Formula, Symmetry, System, Theory, Remark, Result
TaNbW2, Pmmm, -, HSE06 hybrid DFT, -, average DOS within approximately ±0.2 eV of the Fermi level 0.614 states/eV per atom; Fermi velocity averaged over the Fermi surface 7.715 10⁵ m/s
Zr₅Ge, P6̄2m, -, r2SCAN+rVV10, -, average DOS within approximately ±0.2 eV of the Fermi level 0.893 states/eV per atom
Rb₂CuNiCl₆, P3̄m1, "+2% biaxial strain in (0001), no Poisson relaxation", MGGAC, "doubtful: the average over energy may be far from the value at the Fermi level itself, and can even change the other way", average DOS within approximately ±0.2 eV of the Fermi level 0.508 states/eV per atom
Ti₅Si, R32, at a pressure of 7.5 GPa, DFT (PBEsol), -, average DOS within approximately ±0.2 eV of the Fermi level 0.919 states/eV per atom